Calculated properties

- CrFePtPd [Pmm2]: GGA-PBEsol lattice parameter along the a axis 2.698 angstrom, b lattice parameter 3.720 angstrom, cell parameter along the c axis 5.343 angstrom, crystallographic density Dx 12.68 g cm⁻³, ⟨dNN⟩ 2.651 angstrom, d_min(Fe–first shell) 2.648 angstrom
- MgSn₂ZnO₄ [P4/nmm], at 2 GPa: HSEsol calculated minimum vertical band gap 2.066 eV
- CaZn₃O₄ [Amm2], -1% biaxial strain in the (010) plane: GGA-PBEsol strain energy 1.689 meV per atom, mean biaxial stress (tension positive) -1.864 GPa
- Ir₄GeSi₃ [Pm]: MACE-MPA-0 (machine-learned potential) lowest zone-centre optic mode frequency (negative when imaginary) 64.17 1/cm
- PtCoNiSi₆ [Imm2]: MACE-MPA-0 (machine-learned potential) (remark: without LO-TO splitting) highest optical phonon frequency at Γ 362 1/cm
- MgF₂ [Imma], started as Imma: PET-MAD-S 1.6 (machine-learned potential) ΔE relative to the rutile structure 160.3 meV per atom
- Cd₂MnS₃ [Imm2]: LDA+U net magnetization 0.83 Bohr magnetons per atom
- MoCoSi4 [R-3m]: PET-OMat-S (machine-learned potential) (remark: without LO-TO splitting) highest optical phonon frequency at Γ 405 1/cm